Simulation summary

1T-PtSe2, sheet, thickness of 3 layers | DFT (LDA) | work function: 4.95 eV
NaAgO in F-43m, (110) surface, 9.9 Å film | DFT (PBEsol) | work function: 3.48 eV
CdMnSSe in R3m, (11-20) surface, 7.6 Å film | DFT (PBEsol) (remark: not the ground state) | work function: 4.45 eV
B2S2Te in P-3m1, sheet, 1-layer-thick film | PBE+D3(BJ) | work function: 3.64 eV
WVO4 (0 1 0) surface in Cmmm, 6.9 Å thick layer | DFT (PBE) | work function: 5.20 eV
L12 TiCo3 (1 1 1) surface, 6.1 Å thick layer | DFT (PBEsol) | work function: 4.91 eV
RuCuAl4 (1 0 0) surface in I422, 12.0 Å thick layer | DFT (PBE) | work function: 4.13 eV
GaAl3, (100) film, about 13 Å thick ({211} on the underlying cubic axes) | vdW-DF-cx | work function: 4.29 eV
NiAs-type CrTe (11-20) surface, 6.1 Å thick layer | DFT (LDA) | work function: 4.53 eV
trigonal Ti2C (11-20) surface in R-3m, 7.7 Å thick layer | PW91 | work function: 3.14 eV
WGe2 (1 1 0) surface in I4/mmm, 9.4 Å thick layer | DFT (PBE) | work function: 4.38 eV
W2MoSi6 (0 0 1) surface in C222, 19.8 Å thick layer | DFT (PBEsol) | work function: 4.29 eV
VO2(R), (1 0 0) facet, 11.3 Å thick layer | PW91 | work function: 5.75 eV; vs expt.: VO2 (P21/c): work function = 4.81 eV
MoGeSi in I4mm, (110) surface, 6.9 Å film | DFT (PBEsol) | work function: 4.28 eV
CaNi2Ge2 (1 0 0) surface in I4/mmm, 6.1 Å thick layer | DFT (PBE) | work function: 3.52 eV
orthorhombic RuB2 (1 0 0) surface, 7.1 Å thick layer | r2SCAN+rVV10 | work function: 4.93 eV
Hf3CN2 (10-10) surface in P-3m1, 11.2 Å thick layer | DFT (PBE) | work function: 3.79 eV
ordered Hf0.5Ti1.5N (0 1 0) surface in Amm2, 3.5 Å thick layer | DFT (PBEsol) | work function: 3.82 eV
L12 Ni3Fe (1 1 1) surface, 6.0 Å thick layer | DFT (PBEsol) | work function: 5.18 eV
FePdSi2 in P21, (100) surface, 13.9 Å film | DFT (r2SCAN) (remark: doubtful) | work function: 4.48 eV
InGa2Se3, germanium-on-indium substitution (site 2 of 2) in a sheet, doped with 25% germanium | LAK (remark: doubtful) | work function: 3.77 eV
MgLu (11-20) surface in P-6m2, 6.5 Å thick layer | DFT (PBEsol) | work function: 3.23 eV
PtSeTe in P-3m1, (10-10) surface, 6.8 Å film | DFT (r2SCAN) | work function: 5.06 eV
beta-LiPb (1 1 0) surface, 22.7 Å thick layer | DFT (PBEsol) | work function: 3.68 eV
CsCl-type FeRh (1 1 0) surface, 6.4 Å thick layer | DFT (PBE) | work function: 4.81 eV
TiSi2, (001) film, approx. thickness 9 Å, Hf instead of the outermost Ti | PW91 | work function: 3.63 eV
NbS2 in R-3m, sheet, 3 layers | DFT (LDA) | work function: 5.59 eV
BeCo (1 1 0) surface in Pm-3m, 11.0 Å thick layer | DFT (PBEsol) | work function: 5.03 eV
LiNiOS in P3m1, (11-20) surface, 7.5 Å film | BLYP | work function: 3.40 eV
CdBrI, selenium-on-bromine substitution in a sheet, biaxial ε∥ = -0.8%, doping level 1 in 12 | PBEsol+D3 (remark: doubtful) | work function: 6.55 eV
α-MoSi2 (0 0 1) surface in I4/mmm, 7.8 Å thick layer | DFT (PBEsol) | work function: 4.46 eV; vs expt.: MoSi2 (I4/mmm): work function = 4.73 eV
MnZn in Pm-3m, (110) surface, 6.2 Å film | DFT (PBE) | work function: 4.43 eV